Simulation summary

## Sn₅SrTe₆ (space group C2/m, No. 12)
r2SCAN results
atomic volume: 33.5 Å^3/atom

## AgCrZr₂ (space group P4/mmm, No. 123)
LDA results
mean density of states in a window of roughly ±0.2 eV centred on EF: 1.017 states/eV per atom
avg. Fermi velocity vF: 3.076 10⁵ m/s

## Ga₂AlAs₂Bi (space group P3m1, No. 156)
GAM results
atomic volume: 28.2 Å^3/atom

## Mg₂Ge₂S₃Se (space group R3̄m, No. 166)
PBEsol results
remark: doubtful
electron effective mass: 0.26 m₀

## Co₄PdPt₃ (space group P4mm, No. 99), no spin
LDA results
mean density of states in a window of roughly ±0.2 eV centred on EF: 2.321 states/eV per atom

## ordered Ga₀.₅Al₀.₅Sb (space group P4̄m2, No. 115), P-4m2 order with 22% unlike pairs
PBEsol results
enthalpy of formation: -0.11 eV per atom

## Ca₂N₂I (space group C2/c, No. 15)
r2SCAN results
enthalpy of formation: -1.16 eV per atom

## SnSi₂O₆ (space group C222, No. 21), -1.2% biaxial strain in the (001) plane
mBJ results
computed Eg^dir: 5.764 eV